* trigonal GaAl₃N₃As in No. 156, (112̄0)-oriented surface, 8.2 Å slab: r²SCAN calculated smallest direct gap 0.593 eV
* triclinic Cd₃HgMg₂O₆ in No. 1: MS0 hole eff. mass (directional harmonic avg.) 0.634 mₑ
* tetragonal Ta₃Si in No. 82, (100)-oriented surface, 10.2 Å slab: r²SCAN E_surf 2.90 J m⁻²
* tetragonal tetraberyllium boride (Be₄B) in No. 129, (100)-oriented surface, 10.0 Å slab: rev-vdW-DF2 (remark: doubtful: it includes the strain energy of another functional's geometry) E_surf 2.25 J m⁻²
* orthorhombic TiNiP in No. 62, (001)-oriented surface, 10.3 Å slab: r²SCAN E_surf 2.33 J m⁻²
* rhombohedral ordered Mg₀.₈Zn₀.₂Se in No. 160: LDA calculated smallest direct gap 1.929 eV
* orthorhombic In₂NAs in No. 26, neutral vacancy on the In sublattice (site 1 of 2), 32-atom supercell: optPBE-vdW near-Fermi-level density of states (DOS, window half-width ≈ 0.4 eV) 0.309 states/eV per atom
* tetragonal BaGa₃Si in No. 107, neutral vacancy on the Si sublattice, 45-atom supercell: r2SCAN+SOC near-Fermi-level density of states (DOS, window half-width ≈ 0.4 eV) 0.278 states/eV per atom
* orthorhombic TiNi₂Cu in No. 59, (100)-oriented surface, 8.3 Å slab: optPBE-vdW (remark: doubtful: it includes the strain energy of another functional's geometry) E_surf 1.95 J m⁻²
* orthorhombic Ti₈Nb₈Mo₁₅Pb in No. 71: r²SCAN length of lattice vector a 8.994 Å, unit-cell parameter b 9.132 Å, c-axis lattice parameter 12.82 Å
* tetragonal Pd₅BiSe in No. 123, Ge-for-Bi substitution, substitution level 1/4: r²SCAN near-Fermi-level density of states (DOS, window half-width ≈ 0.4 eV) 0.609 states/eV per atom
* hexagonal ordered YAs₀.₅Sb₀.₅ in No. 194: PET-MAD-S 1.6 (machine-learned potential) volume 27.6 A^3/atom